DFT results

compound	space group	theory	result
CsRbPtF<sub>6</sub>	No. 163	DFT-r2SCAN	V<sub>zz</sub>(Cs) 8.21 ×10²¹ V/m²; Cs-site field-gradient asymmetry parameter 0.00; magnitude of e²qQ/h at the Cs site 0.681 MHz; max. NQR freq. (Cs) 0.146 MHz; V<sub>zz</sub>(Rb) 4.35 ×10²¹ V/m²; Rb-site field-gradient asymmetry parameter 0.00
Ag<sub>4</sub>I<sub>2</sub>BrCl	No. 121	r2SCAN+rVV10	V<sub>zz</sub>(Br) -16.8 ×10²¹ V/m²; Br-site field-gradient asymmetry parameter 0.00; magnitude of e²qQ/h at the Br site 125 MHz; max. NQR freq. (Br) 62.6 MHz; V<sub>zz</sub>(Cl) -7.60 ×10²¹ V/m²; Cl-site field-gradient asymmetry parameter 0.00
CsYZnO<sub>3</sub>	No. 63	DFT-r2SCAN	V<sub>zz</sub>(Cs) 10.3 ×10²¹ V/m²; Cs-site field-gradient asymmetry parameter 0.12; magnitude of e²qQ/h at the Cs site 0.855 MHz; max. NQR freq. (Cs) 0.183 MHz; V<sub>zz</sub>(Y) 8.99 ×10²¹ V/m²; Y-site field-gradient asymmetry parameter 0.59
Ba2Mg2Zn3	C2/m	DFT-r2SCAN	V<sub>zz</sub>(Ba) 11.5 ×10²¹ V/m²; Ba-site field-gradient asymmetry parameter 0.71; magnitude of e²qQ/h at the Ba site 65.3 MHz; max. NQR freq. (Ba) 35.3 MHz; V<sub>zz</sub>(Mg) 0.62 ×10²¹ V/m²; Mg-site field-gradient asymmetry parameter 0.50
YbC<sub>6</sub>	No. 194	DFT-r2SCAN	V<sub>zz</sub>(C) 0.32 ×10²¹ V/m²; C-site field-gradient asymmetry parameter 0.23
Li<sub>2</sub>La<sub>2</sub>O<sub>2</sub>TeSe	No. 99	DFT-r2SCAN	V<sub>zz</sub>(Li) 0.053 ×10²¹ V/m²; Li-site field-gradient asymmetry parameter 0.08; magnitude of e²qQ/h at the Li site 0.051 MHz; max. NQR freq. (Li) 0.026 MHz; V<sub>zz</sub>(O) 0.31 ×10²¹ V/m²; O-site field-gradient asymmetry parameter 0.96
YSc<sub>2</sub>Ir<sub>9</sub>	No. 166	DFT-r2SCAN	V<sub>zz</sub>(Y) 10.1 ×10²¹ V/m²; Y-site field-gradient asymmetry parameter 0.00; V<sub>zz</sub>(Sc) 1.42 ×10²¹ V/m²; Sc-site field-gradient asymmetry parameter 0.00; magnitude of e²qQ/h at the Sc site 7.53 MHz; max. NQR freq. (Sc) 1.61 MHz
CuZnAl4	I41/amd	DFT-r2SCAN	V<sub>zz</sub>(Cu) 0.01 ×10²¹ V/m²; V<sub>zz</sub>(Zn) 0.18 ×10²¹ V/m²; Zn-site field-gradient asymmetry parameter 0.00; magnitude of e²qQ/h at the Zn site 0.541 MHz; max. NQR freq. (Zn) 0.162 MHz; V<sub>zz</sub>(Al) -0.69 ×10²¹ V/m²
Ca2NiRh3Sn4	P-4m2	DFT-r2SCAN	V<sub>zz</sub>(Ca) 0.86 ×10²¹ V/m²; Ca-site field-gradient asymmetry parameter 0.28; magnitude of e²qQ/h at the Ca site 0.846 MHz; max. NQR freq. (Ca) 0.180 MHz; V<sub>zz</sub>(Ni) 0.76 ×10²¹ V/m²; Ni-site field-gradient asymmetry parameter 0.00
BaMnSnF<sub>6</sub>	No. 143	r2SCAN+U	V<sub>zz</sub>(Ba) -7.68 ×10²¹ V/m²; Ba-site field-gradient asymmetry parameter 0.00; magnitude of e²qQ/h at the Ba site 43.8 MHz; max. NQR freq. (Ba) 21.9 MHz; V<sub>zz</sub>(Mn) 6.14 ×10²¹ V/m²; Mn-site field-gradient asymmetry parameter 0.00
Sc4Co2CuZn	R-3m	DFT-r2SCAN	V<sub>zz</sub>(Co) 0.10 ×10²¹ V/m²; Co-site field-gradient asymmetry parameter 0.00; magnitude of e²qQ/h at the Co site 1.05 MHz; max. NQR freq. (Co) 0.224 MHz; V<sub>zz</sub>(Cu) 0.16 ×10²¹ V/m²; Cu-site field-gradient asymmetry parameter 0.00
In<sub>2</sub>RhS<sub>4</sub>	No. 74	DFT-r2SCAN	V<sub>zz</sub>(Rh) 0.86 ×10²¹ V/m²; Rh-site field-gradient asymmetry parameter 0.77
La<sub>2</sub>PtP	No. 166	r2SCAN+rVV10	V<sub>zz</sub>(La) -2.77 ×10²¹ V/m²; La-site field-gradient asymmetry parameter 0.00; magnitude of e²qQ/h at the La site 13.8 MHz; max. NQR freq. (La) 2.96 MHz; V<sub>zz</sub>(P) 0.57 ×10²¹ V/m²; P-site field-gradient asymmetry parameter 0.00
Ti<sub>4</sub>ZnBi<sub>2</sub>	No. 140	DFT-r2SCAN	V<sub>zz</sub>(Ti) 1.98 ×10²¹ V/m²; Ti-site field-gradient asymmetry parameter 0.30; magnitude of e²qQ/h at the Ti site 11.8 MHz; max. NQR freq. (Ti) 2.51 MHz; V<sub>zz</sub>(Zn) 4.01 ×10²¹ V/m²; Zn-site field-gradient asymmetry parameter 0.00
Fr<sub>2</sub>SnPo<sub>3</sub>	No. 12	r2SCAN+rVV10	V<sub>zz</sub>(Sn) -10.3 ×10²¹ V/m²; Sn-site field-gradient asymmetry parameter 0.72
indium(I) selenide	No. 12	r2SCAN+rVV10	V<sub>zz</sub>(Se) -3.98 ×10²¹ V/m²; Se-site field-gradient asymmetry parameter 0.32